crystal; case; method; remark; initial-state Zn 1s binding-energy shift (relative to its element's mean in the defect-free film) [eV]; initial-state Zn 1s binding-energy shift (relative to the same atom without the defect) [eV]
low-density a-InGaZnO4 (ρ = 5.24 g/cm³); "Zn atom (bonded to 4 O; 1.95 Å from the defect) at an O vacancy (charge +2; the missing O was bonded to 2 In, 1 Ga and 1 Zn; nearest metals Zn at 1.9 Å, Ga at 2.0 Å, In at 2.3 Å, In at 3.1 Å and In at 3.6 Å)"; DFT (r2SCAN); "not checked against measurements; a learned potential made the glass; includes a lasting rearrangement of the glass; without the cell's charged background, about 0.2 eV higher per unit of positive charge; with the core hole its sign may differ"; 0.64; -0.01
amorphous 5:1:6 indium-gallium-zinc oxide; "Zn atom (bonded to 5 O; to 4 O without the defect; 2.28 Å from the defect) at interstitial H (charge +1; as a hydroxyl; nearest metals Zn at 2.3 Å, In at 2.4 Å, In at 2.5 Å, Zn at 2.6 Å and In at 3.0 Å)"; DFT (r2SCAN); "not checked against measurements; a learned potential made the glass; without the cell's charged background, about 0.2 eV higher per unit of positive charge; with the core hole its sign may differ"; 0.04; 0.36
amorphous 1:1:4 indium-gallium-zinc oxide; "Zn atom (bonded to 4 O; to 3 O without the defect; 3.13 Å from the defect) at an O vacancy holding two H (charge +2; as one H on metal and a hydroxyl; the missing O was bonded to 1 In and 3 Zn; nearest metals Zn at 1.9 Å, Zn at 2.0 Å, Zn at 2.4 Å, In at 2.6 Å and Ga at 3.1 Å)"; DFT (r2SCAN); "not checked against measurements; a learned potential made the glass; without the cell's charged background, about 0.2 eV higher per unit of positive charge; with the core hole its sign may differ"; 0.56; -0.32
amorphous 1:1:2 indium-gallium-zinc oxide; "Zn atom (bonded to 4 O; to 5 O without the defect; 2.32 Å from the defect) at an O vacancy (charge +2; the missing O was bonded to 1 In and 3 Zn; nearest metals Zn at 2.0 Å, Zn at 2.0 Å, Zn at 2.3 Å, In at 2.4 Å and In at 3.3 Å)"; DFT (r2SCAN); "not checked against measurements; a learned potential made the glass; includes a lasting rearrangement of the glass; without the cell's charged background, about 0.2 eV higher per unit of positive charge; with the core hole its sign may differ"; 0.59; 0.61
amorphous In-Ga-Zn oxide (In:Ga:Zn = 1:3:6); "Zn atom (bonded to 4 O; 3.80 Å from the defect) at an O vacancy holding two H (charge +2; as one H on metal and a hydroxyl; the missing O was bonded to 1 In, 1 Ga and 2 Zn; nearest metals Ga at 1.9 Å, Zn at 2.0 Å, Zn at 2.2 Å, In at 3.1 Å and Ga at 3.5 Å)"; DFT (r2SCAN); "not checked against measurements; a learned potential made the glass; without the cell's charged background, about 0.2 eV higher per unit of positive charge; with the core hole its sign may differ"; 0.18; 0.04
amorphous 1:2:1 indium-gallium-zinc oxide; "Zn atom (bonded to 4 O; 2.58 Å from the defect) at an O vacancy holding two H (charge +2; as one H on metal and a hydroxyl; the missing O was bonded to 2 In, 1 Ga and 1 Zn; nearest metals Zn at 2.0 Å, Ga at 2.1 Å, In at 2.5 Å, In at 2.9 Å and Ga at 3.2 Å)"; DFT (r2SCAN); "not checked against measurements; a learned potential made the glass; without the cell's charged background, about 0.2 eV higher per unit of positive charge; with the core hole its sign may differ"; -0.32; 0.04